Simulation summary

At the LAK on r2SCAN geometries level, an O atom (bonded to 2 In, 1 Ga and 1 Zn; 3.95 Å from the defect) at an O vacancy holding one H (charge -1; as H on metal; the missing O was bonded to 4 In; nearest metals In at 1.9 Å, In at 2.0 Å, In at 2.5 Å, In at 2.7 Å and Ga at 3.6 Å) in InGaZnO4 in a low-density amorphous state at 5.53 g/cm³ (remark: such values missed their lab check; a learned potential made the glass; metals trap two of the electrons, and in HSE06 such forms are almost never as stable as charge +1; includes a lasting rearrangement of the glass; the sign means little, as η is near 1) shows a ¹⁷O C_Q of -2.19 MHz.